We ran harmonic transition-state theory on rev-vdW-DF2 on the reaction Ir(EtCp)(CO)2* → Ir(cyclo[C(CHCH3)CHCHCHCH])(CO)2* + H* on Ir(111) (remark: this method missed its lab check on barriers; an adsorbate's ring lies on the surface, and has nearly left its metal) and found that its log10 k_f(200 °C) in s⁻¹ is 8.7, its log10 k_f(300 °C) in s⁻¹ is 9.5, its log10 k_f(400 °C) in s⁻¹ is 10.0 and its 300 °C reverse rate constant per site at unit coverages, log10(k/s⁻¹) is 3.3. We ran harmonic transition-state theory on r²SCAN+rVV10//rev-vdW-DF2 on the reaction Rh(acac)(CO)2* → Rh(acac)(CO)* + CO* on Rh(111) precovered with 3.8 CO per nm² (1.57 nm² cell, acac: acetylacetonate) (remark: the same calculation in rev-vdW-DF2 missed its lab check on clean surfaces' barriers; the slab's lower magnetic state isn't used; may be too fast, as any rise to the separated fragments isn't counted) and found that its log10 k_f(200 °C) in s⁻¹ is 8.7, its log10 k_f(300 °C) in s⁻¹ is 9.4, its log10 k_f(400 °C) in s⁻¹ is 10.0 and its log10(reaction probability per collision from the gas) at 300 °C, site blocking by the layer ignored is 0.0.